Calculated properties

InAs(110) clean surface, reaction Sb (adatom) + As (top layer) → Sb (top layer) + As (adatom) (incorporation of an adatom), 1.57 nm² surface cell
functional: RPBE//r2SCAN+rVV10
remark: not checked against measurements
E_inc (negative = favorable): 0.32 eV

GaAs(110) clean surface, reaction Be (adatom) + Ga (top layer) → Be (top layer) + Ga (adatom) (incorporation of an adatom), 1.35 nm² surface cell
functional: rev-vdW-DF2//r2SCAN+rVV10
remark: not checked against measurements
E_inc (negative = favorable): -1.22 eV

GaAs(110) clean surface, reaction N (adatom) + As (top layer) → N (top layer) + As (adatom) (incorporation of an adatom), 1.35 nm² surface cell
functional: rev-vdW-DF2//r2SCAN+rVV10
remark: not checked against measurements; includes a rearrangement of the surface
E_inc (negative = favorable): -0.77 eV